First-principles data

* Sr6BiFe(BO3)6 [R-3]: r2SCAN+U shifted to the HSE06 gap threshold energy for direct absorption of 1 per micrometer 3.70 eV, calculated absorption onset energy minus bandgap 0.43 eV, threshold energy for direct absorption of 10 per micrometer 4.69 eV, α at 589 nm (direct transitions only) 0.00 per μm, ideal solar cell efficiency for a 0.5 μm thick absorber with direct absorption only 0.7 %
* C3H9Cl3GaOP [Cc]: r2SCAN+rVV10 shifted to the HSE06 gap threshold energy for direct absorption of 1 per micrometer 6.70 eV, calculated absorption onset energy minus bandgap 0.14 eV, threshold energy for direct absorption of 10 per micrometer 7.08 eV, α at 589 nm (direct transitions only) 0.00 per μm, ideal solar cell efficiency for a 0.5 μm thick absorber with direct absorption only 0.0 %
* Rb6I5Br [C2/m]: r2SCAN+rVV10 shifted to the HSE06 gap threshold energy for direct absorption of 1 per micrometer 4.94 eV, calculated absorption onset energy minus bandgap 0.02 eV, threshold energy for direct absorption of 10 per micrometer 5.86 eV, α at 589 nm (direct transitions only) 0.00 per μm, ideal solar cell efficiency for a 0.5 μm thick absorber with direct absorption only 0.0 %
* C16H16NOP [P2_1]: r2SCAN+rVV10 shifted to the HSE06 gap threshold energy for direct absorption of 1 per micrometer 3.96 eV, calculated absorption onset energy minus bandgap 0.00 eV, threshold energy for direct absorption of 10 per micrometer 3.96 eV, α at 589 nm (direct transitions only) 0.00 per μm, ideal solar cell efficiency for a 0.5 μm thick absorber with direct absorption only 0.0 %
* GdHS [P6_3/mmc]: r2SCAN shifted to the HSE06 gap threshold energy for direct absorption of 1 per micrometer 3.27 eV, calculated absorption onset energy minus bandgap 0.41 eV, threshold energy for direct absorption of 10 per micrometer 3.78 eV, α at 589 nm (direct transitions only) 0.00 per μm, ideal solar cell efficiency for a 0.5 μm thick absorber with direct absorption only 2.1 %
* TlRaIO6 [P312]: r2SCAN shifted to the HSE06 gap threshold energy for direct absorption of 1 per micrometer 3.89 eV, calculated absorption onset energy minus bandgap 0.76 eV, threshold energy for direct absorption of 10 per micrometer 4.53 eV, α at 589 nm (direct transitions only) 0.00 per μm, ideal solar cell efficiency for a 0.5 μm thick absorber with direct absorption only 0.6 %
* C14H12BClN2O2 [C2/m]: r2SCAN+rVV10 shifted to the HSE06 gap threshold energy for direct absorption of 1 per micrometer 3.85 eV, calculated absorption onset energy minus bandgap 0.14 eV, threshold energy for direct absorption of 10 per micrometer 4.51 eV, α at 589 nm (direct transitions only) 0.00 per μm, ideal solar cell efficiency for a 0.5 μm thick absorber with direct absorption only 0.3 %
* RbVO(P2O7) [P2_1/c]: r2SCAN shifted to the HSE06 gap threshold energy for direct absorption of 1 per micrometer 3.54 eV, calculated absorption onset energy minus bandgap 0.04 eV, threshold energy for direct absorption of 10 per micrometer 3.74 eV, α at 589 nm (direct transitions only) 0.00 per μm, ideal solar cell efficiency for a 0.5 μm thick absorber with direct absorption only 1.1 %
* Rb2U2O7 [P2_1/c]: r2SCAN shifted to the HSE06 gap with spin–orbit coupling threshold energy for direct absorption of 1 per micrometer 3.47 eV, calculated absorption onset energy minus bandgap 0.34 eV, threshold energy for direct absorption of 10 per micrometer 4.07 eV, α at 589 nm (direct transitions only) 0.00 per μm, ideal solar cell efficiency for a 0.5 μm thick absorber with direct absorption only 1.6 %
* Eu2YTaO7 [Cmcm]: r2SCAN shifted to the HSE06 gap threshold energy for direct absorption of 1 per micrometer 3.47 eV, calculated absorption onset energy minus bandgap 0.31 eV, threshold energy for direct absorption of 10 per micrometer 3.56 eV, α at 589 nm (direct transitions only) 0.00 per μm, ideal solar cell efficiency for a 0.5 μm thick absorber with direct absorption only 1.5 %
* Rb3Zn2VF9 [P-3m1]: r2SCAN+U shifted to the HSE06 gap threshold energy for direct absorption of 1 per micrometer 6.96 eV, calculated absorption onset energy minus bandgap 3.95 eV, threshold energy for direct absorption of 10 per micrometer 8.12 eV, α at 589 nm (direct transitions only) 0.00 per μm, ideal solar cell efficiency for a 0.5 μm thick absorber with direct absorption only 0.0 %
* CsRb2CdCl5 [I4/mcm]: r2SCAN+rVV10 shifted to the HSE06 gap threshold energy for direct absorption of 1 per micrometer 4.95 eV, calculated absorption onset energy minus bandgap 0.12 eV, threshold energy for direct absorption of 10 per micrometer 6.43 eV, α at 589 nm (direct transitions only) 0.00 per μm, ideal solar cell efficiency for a 0.5 μm thick absorber with direct absorption only 0.0 %
* CsTbCdCl6 [P312]: r2SCAN+rVV10 shifted to the HSE06 gap (remark: 4f levels left out) threshold energy for direct absorption of 1 per micrometer 5.83 eV, calculated absorption onset energy minus bandgap 0.17 eV, threshold energy for direct absorption of 10 per micrometer 6.21 eV, α at 589 nm (direct transitions only) 0.00 per μm, ideal solar cell efficiency for a 0.5 μm thick absorber with direct absorption only 0.0 %
* NiCr2TiO6 [R3]: r2SCAN+U shifted to the HSE06 gap threshold energy for direct absorption of 1 per micrometer 3.92 eV, calculated absorption onset energy minus bandgap 0.08 eV, threshold energy for direct absorption of 10 per micrometer 4.00 eV, α at 589 nm (direct transitions only) 0.00 per μm, ideal solar cell efficiency for a 0.5 μm thick absorber with direct absorption only 0.1 %
* C13H13NOSe [P-1]: r2SCAN+rVV10 shifted to the HSE06 gap threshold energy for direct absorption of 1 per micrometer 3.28 eV, calculated absorption onset energy minus bandgap 0.08 eV, threshold energy for direct absorption of 10 per micrometer 3.34 eV, α at 589 nm (direct transitions only) 0.00 per μm, ideal solar cell efficiency for a 0.5 μm thick absorber with direct absorption only 2.4 %
* RbCaIBr2 [P4mm]: r2SCAN+rVV10 shifted to the HSE06 gap threshold energy for direct absorption of 1 per micrometer 5.35 eV, calculated absorption onset energy minus bandgap 0.26 eV, threshold energy for direct absorption of 10 per micrometer 5.73 eV, α at 589 nm (direct transitions only) 0.00 per μm, ideal solar cell efficiency for a 0.5 μm thick absorber with direct absorption only 0.0 %
* CsVOF4 [Pnma]: r2SCAN shifted to the HSE06 gap threshold energy for direct absorption of 1 per micrometer 5.51 eV, calculated absorption onset energy minus bandgap 0.00 eV, threshold energy for direct absorption of 10 per micrometer 6.30 eV, α at 589 nm (direct transitions only) 0.00 per μm, ideal solar cell efficiency for a 0.5 μm thick absorber with direct absorption only 0.0 %
* BaMoF5 [P2_12_12_1]: r2SCAN+U shifted to the HSE06 gap threshold energy for direct absorption of 1 per micrometer 4.91 eV, calculated absorption onset energy minus bandgap 0.89 eV, threshold energy for direct absorption of 10 per micrometer 7.84 eV, α at 589 nm (direct transitions only) 0.00 per μm, ideal solar cell efficiency for a 0.5 μm thick absorber with direct absorption only 0.0 %
* CsAcS2 [R-3m]: r2SCAN+rVV10 shifted to the HSE06 gap threshold energy for direct absorption of 1 per micrometer 3.68 eV, calculated absorption onset energy minus bandgap 0.11 eV, threshold energy for direct absorption of 10 per micrometer 3.94 eV, α at 589 nm (direct transitions only) 0.00 per μm, ideal solar cell efficiency for a 0.5 μm thick absorber with direct absorption only 0.6 %
* LiCaNb2O6F [I-4m2]: r2SCAN shifted to the HSE06 gap threshold energy for direct absorption of 1 per micrometer 4.16 eV, calculated absorption onset energy minus bandgap 0.75 eV, threshold energy for direct absorption of 10 per micrometer 5.08 eV, α at 589 nm (direct transitions only) 0.00 per μm, ideal solar cell efficiency for a 0.5 μm thick absorber with direct absorption only 0.0 %
* CeGaO3 [Pnma]: r2SCAN+U shifted to the HSE06 gap threshold energy for direct absorption of 1 per micrometer 3.48 eV, calculated absorption onset energy minus bandgap 0.09 eV, threshold energy for direct absorption of 10 per micrometer 6.26 eV, α at 589 nm (direct transitions only) 0.00 per μm, ideal solar cell efficiency for a 0.5 μm thick absorber with direct absorption only 1.2 %
* RaHf(AsO4)2 [C2/m]: r2SCAN shifted to the HSE06 gap threshold energy for direct absorption of 1 per micrometer 6.40 eV, calculated absorption onset energy minus bandgap 0.36 eV, threshold energy for direct absorption of 10 per micrometer 7.04 eV, α at 589 nm (direct transitions only) 0.00 per μm, ideal solar cell efficiency for a 0.5 μm thick absorber with direct absorption only 0.0 %
* YBiO2Br2 [P4mm]: r2SCAN+rVV10 shifted to the HSE06 gap threshold energy for direct absorption of 1 per micrometer 3.92 eV, calculated absorption onset energy minus bandgap 0.48 eV, threshold energy for direct absorption of 10 per micrometer 4.80 eV, α at 589 nm (direct transitions only) 0.00 per μm, ideal solar cell efficiency for a 0.5 μm thick absorber with direct absorption only 0.1 %
* SrAg2Br4 [C2/m]: r2SCAN+rVV10 shifted to the HSE06 gap threshold energy for direct absorption of 1 per micrometer 3.52 eV, calculated absorption onset energy minus bandgap 0.05 eV, threshold energy for direct absorption of 10 per micrometer 4.33 eV, α at 589 nm (direct transitions only) 0.00 per μm, ideal solar cell efficiency for a 0.5 μm thick absorber with direct absorption only 1.2 %
* CsLuMo2O8 [P-3m1]: r2SCAN shifted to the HSE06 gap threshold energy for direct absorption of 1 per micrometer 5.64 eV, calculated absorption onset energy minus bandgap 0.06 eV, threshold energy for direct absorption of 10 per micrometer 5.71 eV, α at 589 nm (direct transitions only) 0.00 per μm, ideal solar cell efficiency for a 0.5 μm thick absorber with direct absorption only 0.0 %
* ScCrF5 [P21/c]: r2SCAN+U shifted to the HSE06 gap threshold energy for direct absorption of 1 per micrometer 4.82 eV, calculated absorption onset energy minus bandgap 0.22 eV, threshold energy for direct absorption of 10 per micrometer 5.98 eV, α at 589 nm (direct transitions only) 0.00 per μm, ideal solar cell efficiency for a 0.5 μm thick absorber with direct absorption only 0.0 %
* Ca4Bi6O13 [Amm2]: r2SCAN shifted to the HSE06 gap threshold energy for direct absorption of 1 per micrometer 3.21 eV, calculated absorption onset energy minus bandgap 0.31 eV, threshold energy for direct absorption of 10 per micrometer 3.49 eV, α at 589 nm (direct transitions only) 0.00 per μm, ideal solar cell efficiency for a 0.5 μm thick absorber with direct absorption only 2.6 %
* RaBi2F8 [C2/m]: r2SCAN shifted to the HSE06 gap threshold energy for direct absorption of 1 per micrometer 6.23 eV, calculated absorption onset energy minus bandgap 0.55 eV, threshold energy for direct absorption of 10 per micrometer 6.30 eV, α at 589 nm (direct transitions only) 0.00 per μm, ideal solar cell efficiency for a 0.5 μm thick absorber with direct absorption only 0.0 %
* C12H14CaN4O8 [C2/c]: r2SCAN+rVV10 shifted to the HSE06 gap threshold energy for direct absorption of 1 per micrometer 4.82 eV, calculated absorption onset energy minus bandgap 0.17 eV, threshold energy for direct absorption of 10 per micrometer 5.14 eV, α at 589 nm (direct transitions only) 0.00 per μm, ideal solar cell efficiency for a 0.5 μm thick absorber with direct absorption only 0.0 %
* RbTlHgBr4 [P2_1/m]: r2SCAN+rVV10 shifted to the HSE06 gap threshold energy for direct absorption of 1 per micrometer 3.65 eV, calculated absorption onset energy minus bandgap 0.09 eV, threshold energy for direct absorption of 10 per micrometer 3.78 eV, α at 589 nm (direct transitions only) 0.00 per μm, ideal solar cell efficiency for a 0.5 μm thick absorber with direct absorption only 0.7 %
* RbPbTaO4 [P2_1/m]: r2SCAN shifted to the HSE06 gap threshold energy for direct absorption of 1 per micrometer 4.76 eV, calculated absorption onset energy minus bandgap 0.06 eV, threshold energy for direct absorption of 10 per micrometer 5.43 eV, α at 589 nm (direct transitions only) 0.00 per μm, ideal solar cell efficiency for a 0.5 μm thick absorber with direct absorption only 0.0 %
* CaB4O7 [Pmn21]: r2SCAN shifted to the HSE06 gap threshold energy for direct absorption of 1 per micrometer 8.95 eV, calculated absorption onset energy minus bandgap 0.37 eV, threshold energy for direct absorption of 10 per micrometer 9.05 eV, α at 589 nm (direct transitions only) 0.00 per μm, ideal solar cell efficiency for a 0.5 μm thick absorber with direct absorption only 0.0 %